Ta2Ni3 [P4/nmm], (100) surface, 6.3 Å film by HSE06 → density of states within about 0.2 eV of the Fermi level 0.587 states/eV per atom
intermetallic Sr<sub>2</sub>CuAgZn [Cm] by PBEsol → bulk modulus 37 GPa
CdCsHgRbSb<sub>2</sub> [P3m1], Zn substitutional on Hg, substitution level 1/4 by PBEsol → substitution energy 0.2 eV
CdCN2 [R-3m], Sn substituting for Cd, 1 in 8 by r2SCAN → substitution energy 1.2 eV
intermetallic ZrAgZn<sub>2</sub> [Fm-3m], (110)-oriented surface, film 9.0 angstroms in thickness by HSE06 → work function 4.2 eV
intermetallic Ta<sub>8</sub>Mo [I4/mmm] by EAM (force field) → elastic constant C44 87.31 GPa, Poisson's ratio (Hill average) 0.340, longitudinal speed of sound in a polycrystal 4.263 km/s, transverse speed of sound in a polycrystal 2.101 km/s, elastic Debye temperature 269.5 K
Li2Al2SeTe3 [C2] by PBEsol → electron effective mass 0.36 electron masses
intermetallic FrRb<sub>2</sub>Au<sub>3</sub> [P4/mmm] by PBEsol → calculated widest gap near the Fermi level 0.238 eV, calculated gap between filled and empty levels 0.238 eV